Simulation summary

When C on Si's site near the interface of nitrided SiO2 on 4H-SiC(11-20) (0.9 Å into the 4H-SiC from interface 2, at a site bonded to 1 C + 2 N + 1 O) is calculated with HSE06 (remark: one site in one model; one charge is only metastable; this method missed its lab check), the ε(-1/-2) − E_VBM, a-SiO2 is 6.42 eV and the (-1/-2) charge transition level below the CBM of amorphous SiO2 is 1.05 eV.